DFT results

| crystal | symmetry | case | functional | remark | result |
|---|---|---|---|---|---|
| ZnGa3ON3 | P1 | Ga on Zn's site, site 1a at 0.49 0.5 0.5 | HSE06 | - | trap level Et − Ev (+/0) 2.58 eV; trap depth Ec − Et (+/0) 0.03 eV |
| Be2Si2AsP3 | C2 | oxygen incorporated on the phosphorus sublattice, Wyckoff position 2b at (0, 0.23, 0.5) | HSE06 | - | trap level Et − Ev (+/0) 1.20 eV; trap depth Ec − Et (+/0) 0.48 eV; trap level Et − Ev (0/-) 1.31 eV; trap depth Ec − Et (0/-) 0.37 eV |
| polar orthorhombic hafnia | Pca21 | pair made of strontium incorporated on the hafnium sublattice and a vacancy on the oxygen sublattice | r²SCAN | - | trap level Et − Ev (0/-) 3.48 eV; trap level Et − Ev (-/2-) 4.14 eV; trap level Et − Ev (2-/4-) 4.74 eV |
| Bi3LaTe6 | P21/m | vacancy on the tellurium sublattice, at (0.12, 0.25, 0.48) on a 2e lattice site | DD-RSH-CAM | further charges may be stable | trap level Et − Ev (2+/0) 0.48 eV; trap depth Ec − Et (2+/0) 0.59 eV |
| Heusler SnTiRu2 | Fm-3m | arsenic incorporated on the tin sublattice | HSE06 | further charges may be stable | trap level Et − Ev (+/0) 0.67 eV; trap depth Ec − Et (+/0) 0.00 eV |
| LiSr2CN2Br3 | Fd-3m | oxygen incorporated on the nitrogen sublattice | HSE06 | - | trap level Et − Ev (+/-) 3.76 eV; trap depth Ec − Et (+/-) 1.46 eV |
| α-aluminum oxide | R-3c | arsenic incorporated on the aluminum sublattice | r2SCAN with HSE06 band edges | - | trap level Et − Ev (2+/0) 3.67 eV; trap depth Ec − Et (2+/0) 4.42 eV; trap level Et − Ev (0/-) 6.17 eV; trap depth Ec − Et (0/-) 1.92 eV; trap level Et − Ev (-/2-) 6.64 eV; trap depth Ec − Et (-/2-) 1.46 eV |
| CdHgTe2 | P3m1 | hydrogen in an interstitial position | HSE06 | - | trap level Et − Ev (+/0) 0.61 eV; trap depth Ec − Et (+/0) 0.00 eV |
| anatase titanium dioxide | I41/amd | pair made of yttrium incorporated on the titanium sublattice and yttrium incorporated on the titanium sublattice | r²SCAN | the host may rearrange around Y_Ti–Y_Ti(+2); the host may rearrange around Y_Ti–Y_Ti(+1) | trap level Et − Ev (2+/+) 0.04 eV |
| Zn2TeS | Cm | F on S's site, site 2a at 0.92 0 0.28 | r2SCAN with HSE06 band edges | - | trap level Et − Ev (+/-) 1.30 eV; trap depth Ec − Et (+/-) 0.80 eV |
| Al2GaCu3Se6 | C2 | vacancy on the selenium sublattice, multiplicity 4, Wyckoff letter c, fractional position 0.08, 0.12, 0.17 | HSE06 | - | trap level Et − Ev (2+/0) 0.43 eV; trap depth Ec − Et (2+/0) 1.48 eV; trap level Et − Ev (0/-) 1.29 eV; trap depth Ec − Et (0/-) 0.62 eV; trap level Et − Ev (-/2-) 1.71 eV; trap depth Ec − Et (-/2-) 0.20 eV |
| MoTeO6 | R-3 | Nb on Mo's site | r2SCAN with HSE06 band edges | - | trap level Et − Ev (3+/-) 1.00 eV; trap depth Ec − Et (3+/-) 1.87 eV |